Simulation summary

With r2SCAN ΔSCF on HSE06 geometries, we obtain for an Al atom (bonded to 4 O at 1.74 to 1.83 Å; 2.9 Å from the defect's centre; 1.7 Å into the amorphous Al2O3 from the interface) at an O vacancy (charge +2; 0.9 Å into the amorphous Al2O3 from the interface) in a stack of ZrO2 on Al2O3 (both amorphous) (remark: atoms' shifts narrowly missed their lab check; one small model of the interface; includes a wider rearrangement of the stack; atoms move off their sites; the frozen core made Al's shifts 12% off in test molecules) a core-level Al 2p binding-energy shift (relative to the mean line inside the amorphous Al2O3 without the defect) of 0.55 eV. Calculations on the Li–H complex (Li_Al–H_i) in wurtzite aluminum nitride (charge -1, atom: Al with 4 N at 1.84 to 1.92 Å and 1 Li at 2.57 Å, 2.6 Å from the defect) with PBEsol ΔSCF on r2SCAN geometries (remark: such values missed their lab check, which had only other elements) yield a core-level Al 2p binding-energy shift (relative to the perfect crystal) of -0.69 eV. With r2SCAN ΔSCF on HSE06 geometries, we obtain for an Al atom (bonded to 3 O at 1.74 to 1.80 Å and 1 N at 1.80 Å; bonded to the added N; 0.4 Å into the amorphous Al2O3 from the interface) at an O vacancy with added N (charge -1; 0.1 Å into the amorphous In3GaZn2O8 from the interface) in a stack of Al2O3 on In3GaZn2O8 (both amorphous) (remark: atoms' shifts narrowly missed their lab check; one small model of the interface; the frozen core made Al's shifts 12% off in test molecules) a core-level Al 2p binding-energy shift (relative to the same atom without the defect) of -0.71 eV. With r2SCAN ΔSCF on HSE06 geometries, we obtain for an Al atom (bonded to 4 O at 1.75 to 1.84 Å; 1.9 Å from the defect's centre; 0.9 Å into the amorphous Al2O3 from the interface) at an O vacancy (charge 0; 0.1 Å into the amorphous Al2O3 from the interface) in a stack of bixbyite-In2O3(001)/a-Al2O3 heterostructure (remark: atoms' shifts narrowly missed their lab check; one small model of the interface; includes a wider rearrangement of the stack; the frozen core made Al's shifts 12% off in test molecules) a core-level Al 2p binding-energy shift (relative to the same atom without the defect) of 0.06 eV. Calculations on an Al atom (bonded to 1 F at 1.71 Å and 3 O at 1.75 to 1.79 Å; bonded to the added F; 3.5 Å into the amorphous Al2O3 from the electrode's outer plane) at interstitial F (2.0 Å into the amorphous Al2O3 from the electrode's outer plane) in a stack of sandwich of non-crystalline Al2O3 between TaN(001) slabs (oxygen content raised by 4.8 atoms per nm²) with LAK ΔSCF on r2SCAN geometries (remark: atoms' shifts narrowly missed their lab check; one small model of the interface; the stack has a lower, rebuilt form; the shift's zero is unsure by a few tenths of an eV; the frozen core made Al's shifts 12% off in test molecules) yield a core-level Al 2p binding-energy shift (relative to the mean line 3 to 5.5 Å from the metal in the amorphous Al2O3 without the defect) of 0.63 eV. Calculations on the Ca–vacancy complex (Ca_La–v_O) in rhombohedral lanthanum aluminate (space group R-3c, No. 167) (charge +1, atom: Al with 5 O at 1.77 to 1.87 Å, 2.1 Å from the defect) with HSE06 ΔSCF on r2SCAN geometries (remark: such values missed their lab check, which had only other elements) yield a core-level Al 2p binding-energy shift (relative to the perfect crystal) of 0.20 eV. Calculations on an Al atom (bonded to 4 O at 1.76 to 1.86 Å; 2.1 Å from the defect's centre; 2.2 Å into the amorphous Al2O3 from the interface at the Ga face (0001) of GaN) at an O vacancy with added 2 H (charge +2; 0.9 Å into the amorphous Al2O3 from the interface at the Ga face (0001) of GaN) in a stack of Al2O3 on (0001)-oriented GaN with PBEsol ΔSCF on HSE06 geometries (remark: atoms' shifts narrowly missed their lab check; one small model of the interface; the glass has partly ordered; the frozen core made Al's shifts 12% off in test molecules) yield a core-level Al 2p binding-energy shift (relative to the same atom without the defect) of 1.42 eV, an initial-state part of the Al 2p shift (relative to the same atom without the defect) of 1.49 eV and a final-state (screening) part of the Al 2p shift (relative to the same atom without the defect) of -0.07 eV. Calculations on an Al atom (bonded to 4 O at 1.70 to 1.94 Å; 3.1 Å from the defect's centre; 0.3 Å into the amorphous InGaZn4O7 from the interface) at an O vacancy (charge +2; 1.0 Å into the amorphous InGaZn4O7 from the interface) in a stack of amorphous Al2O3 on amorphous InGaZn4O7 with r2SCAN ΔSCF on HSE06 geometries (remark: atoms' shifts narrowly missed their lab check; one small model of the interface; includes a wider rearrangement of the stack; the frozen core made Al's shifts 12% off in test molecules; includes this model's interface dipole) yield a core-level Al 2p binding-energy shift (relative to the mean line inside the amorphous Al2O3 without the defect) of 0.20 eV. With HSE06 ΔSCF on r2SCAN geometries, we obtain for the Al–C complex (Al_Si–C_i) in 4H-silicon carbide (space group P63mc, No. 186) (4H polytype, charge +1, on the Si site with 4 C at 1.89 to 1.90 Å and the C site with 4 Si at 1.89 Å, atom: Al with 5 C at 1.93 to 2.46 Å, part of the defect) (remark: such values missed their lab check, which had only other elements) a core-level Al 2p binding-energy shift (relative to Al on Si's site at charge -1) of 1.48 eV. Calculations on the Be–Te complex (Be_Al–Te_As) in cubic aluminum arsenide (charge 0, atom: Al with 3 As at 2.44 Å and 1 Te at 2.67 Å, 2.7 Å from the defect) with PBEsol ΔSCF on r2SCAN geometries (remark: such values missed their lab check, which had only other elements; one k-point can split like atoms by about 0.3 eV) yield a core-level Al 2p binding-energy shift (relative to the perfect crystal) of 0.22 eV. With PBEsol ΔSCF on HSE06 geometries, we obtain for an Al atom (bonded to 5 O at 1.81 to 2.11 Å; 2.0 Å from the defect's centre; 2.5 Å into the amorphous Al2O3 from the interface) at an O vacancy (charge 0; 1.9 Å into the amorphous Al2O3 from the interface) in a stack of amorphous Al2O3 on amorphous InGa3Zn2O8 (remark: atoms' shifts narrowly missed their lab check; one small model of the interface; the frozen core made Al's shifts 12% off in test molecules) a core-level Al 2p binding-energy shift (relative to the mean line inside the amorphous Al2O3 without the defect) of 0.70 eV, an initial-state part of the Al 2p shift (relative to the mean line inside the amorphous Al2O3 without the defect) of 1.12 eV and a final-state (screening) part of the Al 2p shift (relative to the mean line inside the amorphous Al2O3 without the defect) of -0.42 eV. Calculations on the Al–Al complex (Al_Y–Al_Y) in C-type yttrium oxide (charge 0, on the Y site with 6 O at 2.25 to 2.33 Å and the Y site with 6 O at 2.28 Å, atom: Al with 5 O at 1.85 to 2.05 Å, part of the defect) with r2SCAN ΔSCF (remark: such values missed their lab check, which had only other elements) yield a core-level Al 2p binding-energy shift (relative to Al on Y's site at charge 0) of -0.01 eV, an initial-state part of the Al 2p shift (relative to Al on Y's site at charge 0) of 0.07 eV and a final-state (screening) part of the Al 2p shift (relative to Al on Y's site at charge 0) of -0.08 eV.